DFT results

rhombohedral MgTi3O6 (R-3, #148) | r²SCAN-L | directionally averaged hole effective mass (harmonic mean) 2.621 mₑ